- wurtzite ZnO(0001) thin-film capacitor with its top and bottom Al(111) electrodes shorted together, 8 cation planes thick, fcc Al strained to fit the film, single domain, planes counted from the interface that the polarization points away from: r²SCAN+rVV10 (remark: not checked against measurements; an electrode reconstructed; an interface reacted) Fermi-level density of states of cation layer 7 0.043 per eV per cation, Fermi-level density of states of cation layer 8 0.13 per eV per cation
- borophosphosilicate glass with three B and two P to 14 Si (modelled as Si28B6P4O75), reaction P-O + HF → P-F + H-O of one molecule with one P-O bond, at the bond with the lowest transition state found: PBE0-D3(BJ) on r²SCAN+rVV10 geometries (remark: barely checked against measurements; the glass is a bond-switching model; probably about 0.2 eV too low, to judge by coupled cluster on molecules; the molecule may have easier ways to react; a higher saddle may lie on the way; the H passes by way of another atom) ΔE‡ relative to the molecule's lowest minimum beside the bond 1.10 eV